- α-cristobalite SiO2(101) with a single-silanol density of 4.9 nm⁻², reaction O-H* + GeCl4 + H2O → O-GeCl3* + HCl + H2O (first ligand exchange), A_cell = 1.63 nm²: HSE06-D3(BJ)//r²SCAN+rVV10 with a ωB97M-V cluster correction (remark: not checked against measurements) co-adsorption energy of both molecules before reaction, negative if bound -1.26 eV, net energy change from isolated reactants to isolated products -0.05 eV, reaction energy ΔE from non-interacting reactants to adsorbed products, desorption not included -0.68 eV, combined desorption energy of both gaseous products 0.63 eV